Calculated properties

crystal & space group & case & functional & remark & substitutional energy [eV] \\
\hline
trigonal Bi$_{3}$Te$_{2}$S & P-3m1 & Cl replacing Te (6-fold site), 1 in every 12 substituted & HSE06+D3(BJ) & doubtful: it includes the strain energy of another functional's geometry & -0.24 \\
rhombohedral Ti$_{4}$MoC$_{5}$ & R-3m & N replacing C (site 1 of 3), 1 in every 20 substituted & r2SCAN meta-GGA & - & -2.03 \\
tetragonal Y$_{5}$Pd$_{4}$In & P4/mmm & La replacing Y (14-fold site), 1 in every 20 substituted & SG4 & doubtful: it includes the strain energy of another functional's geometry & 0.37 \\
SrIrIn2 & Cmcm & Ba substituting for Sr, 1 in 8 & PET-MAD-S 1.6 (machine-learned potential) & - & 0.20 \\
Ga3P2As & P3m1 & Al substituting for Ga (site 2 of 6), 1 in 24 & r2SCAN+D3(BJ) & doubtful: it includes the strain energy of another functional's geometry & -0.39 \\
orthorhombic Ga$_{6}$AlP$_{4}$As$_{3}$ & Imm2 & Sn replacing P (site 2 of 4), 1 in every 8 substituted & PET-OMat-S (machine-learned potential) & - & 1.72 \\
hexagonal Mn$_{2}$Ni$_{3}$Si & P6$_{3}$/mmc & In replacing Si, 1 in every 6 substituted & r2SCAN meta-GGA & - & 2.17 \\
wurtzstannite Cu$_{2}$CdGeS$_{4}$ & - & Au replacing Cd, 1 in every 4 substituted & DFT (PBEsol) & - & 1.51 \\
orthorhombic Ta$_{5}$Si$_{3}$ & Fmmm & Pb replacing Ta (11-fold site), 1 in every 20 substituted & DFT (PBEsol) & - & 4.38 \\
V2IrCoGe2 & Pm & Nb substituting for V (site 2 of 8), 1 in 16 & r2SCAN meta-GGA & - & -0.19 \\
rhombohedral Ag$_{3}$TeSe$_{3}$Br & R3m & N replacing Se, 1 in every 12 substituted & DFT (PBEsol) & - & 2.35 \\
monoclinic Al$_{2}$O$_{3}$ & Pm & Cl replacing O (site 8 of 9), 1 in every 18 substituted & SevenNet-l3i5 (machine-learned potential) & - & 4.52 \\
monoclinic ordered In$_{0.875}$Ga$_{0.125}$As & P2 & Si replacing As (site 4 of 4), 1 in every 16 substituted & HSE06 hybrid DFT & - & 1.90 \\
monoclinic Ca$_{2}$LaNbO$_{6}$ & Pc & P replacing O (site 6 of 6), 1 in every 24 substituted & HSE06 hybrid DFT & - & 6.71 \\
rock-salt NbC & - & Se replacing C, 1 in every 16 substituted & OFR2 & doubtful: it includes the strain energy of another functional's geometry & 2.08 \\
CaMo6Se8 & R-3 & I substituting for Se (next to 1 Ca and 3 Mo), 1 in 16 & PET-MAD-S 1.6 (machine-learned potential) & - & 0.73 \\
monoclinic Sc$_{4}$BiSe$_{2}$ & P2$_{1}$/m & Sn replacing Bi, 1 in every 4 substituted & r2SCAN meta-GGA & - & -0.07 \\
B2 TiRu & Pm-3m & Cd replacing Ti, 1 in every 16 substituted & DFT (PBEsol) & - & 2.17 \\
UCoGa5 & P4/mmm & Ni substituting for Co, 1 in 4 & TM & doubtful: it includes the strain energy of another functional's geometry & 0.02 \\
MgCr5Se8 & I-4m2 & Mo substituting for Cr (4-fold site), 1 in 10 & SOGGA & - & 1.60 \\
tetragonal Rb$_{2}$TeCl$_{2}$Br$_{4}$ & I4/m & Al replacing Te, 1 in every 4 substituted & r2SCAN meta-GGA & doubtful & -2.65 \\
hexagonal YSi$_{2}$ & P6/mmm & Li replacing Si, 1 in every 16 substituted & optB88-vdW & doubtful: it includes the strain energy of another functional's geometry & -1.31 \\
tetragonal MgCu$_{2}$Zn$_{4}$ & I4/mmm & Ga replacing Mg, 1 in every 4 substituted & PET-OMat-S (machine-learned potential) & - & 0.69 \\
monoclinic TiNb$_{2}$C$_{2}$ & C2/c & P replacing C, 1 in every 12 substituted & r2SCAN meta-GGA & - & 1.19 \\
trigonal Sn$_{3}$Ge$_{2}$Si$_{7}$ & P3m1 & C replacing Si (site 7 of 7), 1 in every 21 substituted & SG4 & - & 1.12 \\
monoclinic CdZn$_{5}$Se$_{6}$ & Cm & Te replacing Se (site 1 of 6), 1 in every 18 substituted & r2SCAN meta-GGA & - & 0.58 \\
monoclinic NbMo$_{3}$S$_{3}$Se$_{5}$ & Cm & Bi replacing Se (site 3 of 5), 1 in every 10 substituted & r2SCAN+D3(BJ)+SOC & doubtful: it includes the strain energy of another functional's geometry & 2.13 \\
orthorhombic Y$_{5}$Ni$_{2}$Te & Fmmm & Br replacing Te, 1 in every 4 substituted & r2SCAN meta-GGA & - & 0.94 \\
orthorhombic Rh$_{3}$P$_{2}$ & C222 & Bi replacing P, 1 in every 12 substituted & DFT (PBEsol) & doubtful: it relaxed to a cell whose proportions differ from the given one's by over 8% & 1.72 \\
tetragonal ordered LaRuGe$_{0.5}$Si$_{0.5}$ & P4mm & Al replacing Si, 1 in every 4 substituted & PET-OMAD-S (machine-learned potential) & - & 1.00 \\
A15 V$_{3}$Ge & - & Re replacing Ge, 1 in every 8 substituted & r2SCAN meta-GGA & - & 0.31 \\
orthorhombic BaSr$_{2}$RhO$_{5}$ & Immm & In replacing Rh, 1 in every 4 substituted & MACE-MPA-0 (machine-learned potential) & - & -1.13 \\